{"formula": "Co2Pd2Cu3", "sg": "Imm2", "case": "[100] axis strained uniaxially by +1%", "xc": "MACE-MPA-0 (machine-learned potential)", "energy relative to the unstrained cell [meV/atom]": 0.581, "uniaxial stress, positive in tension [GPa]": 1.439}
{"formula": "Pb2SeS", "sg": "P4/mmm", "case": "ε_biax = -1.5% in the (001) plane", "xc": "MACE-MPA-0 (machine-learned potential)", "energy relative to the unstrained cell [meV/atom]": 4.968, "mean in-plane stress, positive in tension [GPa]": -1.919}
{"formula": "Cu4Zr2Te5S", "sg": "Cm", "case": "ε_biax = +1.5% in the (001) plane", "xc": "PET-OMAD-S (machine-learned potential)", "energy relative to the unstrained cell [meV/atom]": 3.001, "mean in-plane stress, positive in tension [GPa]": 1.327}
{"formula": "RuCo2GeSi2", "sg": "Amm2", "case": "+2% uniaxial strain along [001], other dimensions held", "xc": "SevenNet-0 (machine-learned potential)", "energy relative to the unstrained cell [meV/atom]": 3.851, "uniaxial stress, positive in tension [GPa]": 5.060}
{"formula": "BaMgF4", "sg": "Cmcm", "case": "[010] axis strained uniaxially by +3%", "xc": "GGA-PBEsol", "energy relative to the unstrained cell [meV/atom]": 1.808, "uniaxial stress, positive in tension [GPa]": 1.695}
{"formula": "Ti2CuAl2", "sg": "I4mm", "case": "ε_biax = -1% in the (001) plane", "xc": "PET-MAD-S 1.6 (machine-learned potential)", "energy relative to the unstrained cell [meV/atom]": 1.301, "mean in-plane stress, positive in tension [GPa]": -1.464}
{"formula": "Cr3FeCo4", "sg": "I4/mmm", "case": "+3% biaxial strain in the (001) plane, other dimensions held", "xc": "PET-OMat-S (machine-learned potential)", "energy relative to the unstrained cell [meV/atom]": 22.37, "mean in-plane stress, positive in tension [GPa]": 10.53}
{"formula": "Pt7Al", "sg": "Fm-3m", "case": "[111] axis strained uniaxially by +2%", "xc": "r²SCAN", "energy relative to the unstrained cell [meV/atom]": 3.819, "uniaxial stress, positive in tension [GPa]": 4.199}